First-principles data

1. 4H-SiC (#186), P(Si)–H(i) complex, in its lowest form at each charge: DFT (r2SCAN) (remark: not checked against measurements) relaxation volume ΔV_rel of the 0 charge state 0.3 Å3, biaxial strain coefficient of the formation energy, (001) plane, tensile strain positive, charge state q = 0 11 meV/%, strain derivative of the defect formation energy for uniaxial stress along [100] (tensile strain positive), charge state 0, minimum over defect orientations -4 meV/%, rate of change of the formation energy with uniaxial-stress tensile strain along [100], q = 0, highest value over orientations 9 meV/%
2. zinc-blende SiGe (F-43m), interstitial Zn, an ordered alloy, in the lowest form on its migration path: hybrid DFT (HSE06) (remark: not checked against measurements) relaxation volume ΔV_rel of the 0 charge state 13.9 Å3